Calculated properties

Formula; Space group; Functional; Formation energy [eV/atom]
TlV4O8; Cm; r2SCAN+U; -2.32
HfZnGa2; P4/mmm; r²SCAN; -0.42
KNpTaO6; Imma; r²SCAN; -2.92
Y3PtSi3; Imm2; r²SCAN; -1.01
Ti2Nb3Pd; P-1; r²SCAN; -0.13
LiAg4Cl7; Cm; r²SCAN; -0.80
CsKZn2Cl6; C2/c; r2SCAN+rVV10; -1.80
Zr2MnGa; P4/mmm; r²SCAN; -0.31
PbV(OH)2F3; P-1; r2SCAN+U+rVV10; -2.18
MgCo2Ge2; I4/mmm; r²SCAN; -0.09
Ba4AuTe3; Pmmm; r2SCAN+rVV10; -1.68
SmCu4Al8; I4/mmm; r²SCAN; -0.35
Ca3Sn2S7; Pbam; r²SCAN; -1.40
CaMn2(P2O7)2; P1; r2SCAN+U; -2.50
Sr4AuGa3; Pmm2; r²SCAN; -0.54
Cu2Mg(PO4)2; C2; r²SCAN; -1.99
BaLa2MgRu; P4/mmm; r²SCAN; -0.16
ScAuIn2; I4/mmm; r²SCAN; -0.54
C25H25BrO5; P1; r2SCAN+rVV10; -0.19
RbCaPS4; P21/m; r2SCAN+rVV10; -1.35
Sr2TiNbO6; P4/mmm; r2SCAN+U; -3.33
V2Ni5Rh2; P-1; r²SCAN; -0.15
YMg5; P4/mmm; r²SCAN; -0.04
ErScS3; Pnma; r²SCAN; -2.29